Computed values

monoclinic indium gallium aluminum phosphide InGa2Al3P6 [Cm, No. 8] | DFT (PBEsol) (remark: doubtful) | me*: 0.34 m_0
tetragonal strontium zirconium tin oxide Sr2ZrSnO6 [P4/mbm, No. 127] | SCAN | me*: 0.38 m_0
monoclinic Ti2GeSiO8 [C2, No. 5] | DFT-LDA | me*: 2.70 m_0
monoclinic Sc3B5N8 [Cm, No. 8] | DFT (r2SCAN) | me*: 1.29 m_0
rhombohedral BiSbSe2S [R3m, No. 160] | DFT-LDA | me*: 0.34 m_0
rhombohedral tin zinc selenide SnZnSe2 [R3m, No. 160] | r2SCAN+D3(BJ) (remark: doubtful) | me*: 0.37 m_0
monoclinic SnGe2O6 [C2, No. 5] | WC | me*: 0.59 m_0
monoclinic InGa5P3Sb2As [Pm, No. 6] | PBE+SOC | me*: 0.05 m_0
tetragonal LuSi2NbO8 [I-4m2, No. 119] | DFT (PBE) (remark: doubtful) | me*: 2.27 m_0
monoclinic yttrium chloride YCl3 [C2/m, No. 12], sheet, number of layers: 1 | vdW-DF-cx | me*: 1.76 m_0
tetragonal LiZnPTe4 [I-4, No. 82] | rev-vdW-DF2 (remark: doubtful: the gap is so narrow that the bands may be inverted) | me*: 0.64 m_0
2H-WTe2, sheet, number of layers: 1 | rev-vdW-DF2 | me*: 0.32 m_0